crystal & symmetry & case & measured & theory & remark & result \\
\hline
Si2N2O & Cmc21 & Sb on Si's site, in its lowest form at each charge & - & hybrid DFT (HSE06) & not checked against measurements & (+1/0) CTL above the VBM 3.16 eV; pressure dependence of the (+1/0) level above E$_{V}$, d(E$_{T}$ − E$_{V}$)/dP 25 meV/GPa; linear pressure coefficient of E$_{CBM}$ − ε(+1/0) 33 meV/GPa \\
BN & F$\bar{4}$3m & magnesium-for-boron substitution (MgB) & - & hybrid DFT (HSE06) & the host's gap may be too narrow; not checked against measurements & (0/-1) CTL above the VBM 0.82 eV; (0/-1) CTL below the CBM 4.97 eV \\
an extra Co atom in amorphous Si2N2O & - & mean over cells' lowest sites & - & DD-PBE0 on r²SCAN geometries & not checked against measurements; a learned potential made the glass; the guest binds to a flaw of the glass in some cells & (+2/+1) CTL above the VBM 2.08 eV \\
alpha-quartz SiO$_{2}$ & - & carbon-for-silicon substitution paired with a copper interstitial ($\mathrm{C_{Si}}$–$\mathrm{Cu_{i}}$), ground-state configuration in each charge state & - & DD-r²SCAN & not checked against measurements & (+2/+1) CTL above the VBM 3.87 eV; pressure dependence of the (+2/+1) level above E$_{V}$, d(E$_{T}$ − E$_{V}$)/dP -80 meV/GPa; linear pressure coefficient of E$_{CBM}$ − ε(+2/+1) 209 meV/GPa \\
2H-MoSe$_{2}$ & - & germanium-for-molybdenum substitution (GeMo) & - & hybrid DFT (HSE06) & - & (0/-1) CTL above the VBM 0.44 eV; (0/-1) CTL below the CBM 0.97 eV; (-1/-2) CTL above the VBM 0.96 eV; (-1/-2) CTL below the CBM 0.45 eV \\
vacant Hf site in free-standing monolayer 1T-HfSe$_{2}$ & - & - & - & dielectric-dependent range-separated hybrid r²SCAN & such values missed their lab check & (0/-2) CTL above the VBM 1.27 eV; (0/-2) CTL below the CBM 0.79 eV; CTL (0/-2) w.r.t. vacuum -5.22 eV \\
diamond cubic Si & Fd$\bar{3}$m & copper substitutional (CuSi) & Si (Fd-3m): defect level above the valence band 0.24 eV (for Cu, deep donor), defect level below the conduction band 0.88 eV (for Cu, 300 K, donor), defect level above the valence band 0.24 eV (for Cu, acceptor), defect level above the valence band 0.49 eV (for Cu, acceptor, 0/- level) & DD-RSH-CAM & less sure for a partly filled d or f shell; this method missed its lab check & (+1/0) CTL above the VBM 0.27 eV; (+1/0) CTL below the CBM 0.81 eV; (0/-1) CTL above the VBM 0.57 eV; (0/-1) CTL below the CBM 0.51 eV \\
zinc-blende BP & F-43m & Mo on B's site & - & hybrid DFT (HSE06) & less sure for a partly filled d or f shell & (+1/0) CTL above the VBM 0.75 eV; (+1/0) CTL below the CBM 1.21 eV; (0/-1) CTL above the VBM 1.41 eV; (0/-1) CTL below the CBM 0.55 eV \\
wurtzite GaN & P6$_{3}$mc & tungsten interstitial ($\mathrm{W_{i}}$), total spin moment of 1 μB in the +3 charge state and 2 μB in the +2 charge state, with a metastable structure in the +3 charge state & - & HISS & this method missed its lab check & (+3/+2) CTL above the VBM 1.61 eV; (+3/+2) CTL below the CBM 2.45 eV \\
C & Fd-3m & Ru on C's site & - & G₀W₀@r²SCAN + r²SCAN relaxation energies & less sure for a partly filled d or f shell; the host's gap may be too narrow; not converged with the cell's size; not checked against measurements & (+1/0) CTL above the VBM 0.54 eV; (0/-1) CTL above the VBM 5.23 eV \\
N_O in amorphous In-Zn oxide (In:Zn = 1:2) & - & averaged over sites & - & DFT (r2SCAN) & a learned potential made the glass; not checked against measurements, and a related check on crystals missed & (+1/-1) CTL above the VBM 0.64 eV \\
antimony adatom on a free-standing trigonal-prismatic (2H) WS$_{2}$ monolayer & - & - & - & dielectric-dependent range-separated hybrid r²SCAN & a charge is only barely stable; such values missed their lab check & (0/-1) CTL above the VBM 2.87 eV; (0/-1) CTL below the CBM 0.05 eV; CTL (0/-1) w.r.t. vacuum -3.56 eV \\